crystal; symmetry; case; functional; remark; result; experiment
Ag7Mg; Fmmm; -; r2SCAN+SOC; -; N(E) within ~0.2 eV of EF 0.266 states/eV per atom; -
Co2 Fe1 Ni2; No. 160; +1.5% (0001) biaxial strain, out-of-plane dimension fixed; GGA-PBEsol; -; "N(E) within ~0.2 eV of EF 1.197 states/eV per atom; spin polarization near EF -69.83 %; maximum local spin moment 2.490 Bohr magnetons; strain energy 6.986 meV/atom; mean in-plane stress σ∥ (positive = tensile) 7.086 GPa"; -
FeMnSe3; Cmc21; -; GGA-PBEsol; -; "N(E) within ~0.2 eV of EF 0.627 states/eV per atom; spin polarization near EF -24.72 %; maximum local spin moment 2.128 Bohr magnetons"; -
V2TaMn3; P4/mmm; -; MN12-L; -; N(E) within ~0.2 eV of EF 0.259 states/eV per atom; -
In4 La3 Y1; No. 123; -; BLYP; -; N(E) within ~0.2 eV of EF 0.577 states/eV per atom; -
Ti2Sn; P63/mmc; +1.2% biaxial strain in the (10-10) plane; r²SCAN; -; "N(E) within ~0.2 eV of EF 0.503 states/eV per atom; strain energy 3.825 meV/atom; mean in-plane stress σ∥ (positive = tensile) 2.713 GPa"; -
Au1 In4 Ni2; No. 166; -; r²SCAN; -; "N(E) within ~0.2 eV of EF 0.452 states/eV per atom; G_VRH 29.95 GPa; isotropic Young's modulus in the Voigt–Reuss–Hill (VRH) scheme 81.07 GPa; isotropic Poisson ratio (VRH) 0.353; longitudinal wave speed cL in a polycrystal 3.765 km s⁻¹; speed of sound (shear waves, polycrystal) 1.793 km s⁻¹"; -
YSc2Pd3; P4/mmm; -0.8% biaxial strain in the (001) plane; r²SCAN; -; "N(E) within ~0.2 eV of EF 0.607 states/eV per atom; mean in-plane stress σ∥ (positive = tensile) -1.537 GPa"; -
Mo1 Se4 Ta2 Te2; No. 156; (0001)-plane biaxial strain: +3%; HSE; -; N(E) within ~0.2 eV of EF 0.566 states/eV per atom; -
RhCo3P; Pm-3m; -; r²SCAN; -; "N(E) within ~0.2 eV of EF 1.409 states/eV per atom; spin polarization near EF -81.01 %; elastic constant C11 287.5 GPa; elastic constant C12 66.38 GPa; elastic constant C44 -44.61 GPa; maximum local spin moment 1.647 Bohr magnetons"; -
Al1 Co1 Cu1 Ru1; No. 99; shear strain of +1.5% between the [001] and [110] directions; r²SCAN; -; "N(E) within ~0.2 eV of EF 0.728 states/eV per atom; mean Fermi velocity ⟨vF⟩ 3.247 10⁵ m/s; spin polarization near EF -63.55 %; maximum local spin moment 1.404 Bohr magnetons; strain energy 1.253 meV/atom; σ_shear 2.193 GPa"; -
Al4 Fe2 Mn1; No. 166; -; revTPSS; not the ground state; "N(E) within ~0.2 eV of EF 0.350 states/eV per atom; spin polarization near EF -11.70 %; maximum local spin moment 2.889 Bohr magnetons"; -
C2 Nb3; No. 127; -; r²SCAN; -; N(E) within ~0.2 eV of EF 0.438 states/eV per atom; -
Au1 Sn2 Sr1; No. 63; -; LDA; -; N(E) within ~0.2 eV of EF 0.367 states/eV per atom; -
Co3 Si2; No. 123; -; r²SCAN; -; "N(E) within ~0.2 eV of EF 0.359 states/eV per atom; maximum local spin moment 2.022 Bohr magnetons"; -
Ag1 Ga2 Mg6; No. 189; -; HISS; -; "N(E) within ~0.2 eV of EF 0.311 states/eV per atom; G_VRH 28.46 GPa; isotropic Young's modulus in the Voigt–Reuss–Hill (VRH) scheme 71.74 GPa; elastic constant C11 108.2 GPa; elastic constant C12 25.09 GPa; elastic constant C13 31.83 GPa"; -
C4 Co1 Y3; No. 12; using the Ca3CoC4 cell parameters; optB86b-vdW; -; N(E) within ~0.2 eV of EF 0.370 states/eV per atom; -
GaAlTe2; I4/mcm; on the lattice of GaAlSe2; GGA-PBEsol; -; N(E) within ~0.2 eV of EF 0.060 states/eV per atom; -
Mn2Ir2Co2GaSi; P-4m2; +1.5% biaxial strain in the (001) plane; HSE; -; "N(E) within ~0.2 eV of EF 0.314 states/eV per atom; spin polarization near EF -11.43 %; maximum local spin moment 3.915 Bohr magnetons; strain energy 4.243 meV/atom; mean in-plane stress σ∥ (positive = tensile) 3.477 GPa"; -
Ca1 Ga6 Pt1; No. 123; +1% (001) biaxial strain, out-of-plane dimension fixed; GGA-PBEsol; -; "N(E) within ~0.2 eV of EF 0.288 states/eV per atom; strain energy 1.687 meV/atom; mean in-plane stress σ∥ (positive = tensile) 1.543 GPa"; -
Cu1 Mg1 Ru1 Zn1; No. 47; +3.6% (001) biaxial strain, out-of-plane dimension fixed; HSE; -; "N(E) within ~0.2 eV of EF 0.263 states/eV per atom; mean Fermi velocity ⟨vF⟩ 7.086 10⁵ m/s"; -
Al1 Mn1; No. 221; -; HSE; -; "N(E) within ~0.2 eV of EF 0.321 states/eV per atom; spin polarization near EF -56.27 %; maximum local spin moment 3.900 Bohr magnetons"; Al1 Mn1 (τ, P4/mmm): ordered moment 1.94 μB (for Mn)
MnCo2Ga3; P4/mmm; -; WC; -; "N(E) within ~0.2 eV of EF 0.433 states/eV per atom; spin polarization near EF -5.78 %; maximum local spin moment 2.268 Bohr magnetons; MAE per atom (> 0 for easy axis) 0.079 meV/atom; magnetocrystalline anisotropy energy per unit volume (positive values favor an easy axis) 1.045 MJ/m³; mL (most magnetic element) 0.040 Bohr magnetons"; -
Y3RuTl3Ge2; P-62m; -; optB86b-vdW; -; N(E) within ~0.2 eV of EF 0.381 states/eV per atom; -